When a surface Ru atom (bonded to 6 Al and 4 Ru, and to O and C of the adsorbate; 0.1 Å above the adsorbate-free surface's top heavy atom; one of 4 alike) beside intact adsorbed Cr(CO)6 on bare RuAl(110) (coverage 1.00 per nm²) is calculated with RPBE ΔSCF on r²SCAN+rVV10 geometries (remark: its lab check passed, but had no case like this; at best metastable, as a reacted form is lower), the Ru 3d5/2 binding energy shift relative to the substrate peak is 0.30 eV.